Simulation summary

* Ge(111), with one H on each top Ge atom, surface Ge atom (bonded to 3 Ge, and to Si of the adsorbate; 0.1 Å above the adsorbate-free surface's top heavy atom) beside the adsorbed product of the step Ge-H* + SiMe3(NMe2) → Ge-SiMe3* + HNMe2, coverage 0.80 per nm²: r²SCAN on r²SCAN+rVV10 geometries (remark: the product may have lower forms) Bader effective charge of germanium in the ground state -0.18 e, final-state partial charge on Ge from Bader analysis, including the charge of the core hole -0.61 e
* Ti<sub>2</sub>AlN (titanium aluminum nitride) (space group No. 194), Ge<sub>i</sub> diffusion: r2SCAN germanium Bader net charge in the minimum-energy state -2.59 e, magnetic moment of Ge in the lowest-energy state 0 Bohr magnetons, defect-induced volume change upon relaxation, lowest-energy state 10.7 Å3, nearest germanium-aluminum separation in the lowest-energy state 2.32 Å, nearest germanium-titanium separation in the lowest-energy state 2.75 Å
* dimerized (100) surface of Si<sub>0.5</sub>Ge<sub>0.5</sub> with (2×1) periodicity and one chlorine atom adsorbed on each dimer atom, surface Ge atom (bonded to 2 Si and Ge, and to C of the adsorbate; 1.9 Å below the adsorbate-free surface's top heavy atom) beside reacted ZnEt2 (split into C2H5ClZn (with Cl from the slab, on Cl) and C2H5 (on Ge)), θ = 0.82 nm⁻²: r²SCAN on r²SCAN+rVV10 geometries (remark: one random arrangement of the alloy; other products may be lower) Bader effective charge of germanium in the ground state 0.30 e, final-state partial charge on Ge from Bader analysis, including the charge of the core hole -0.26 e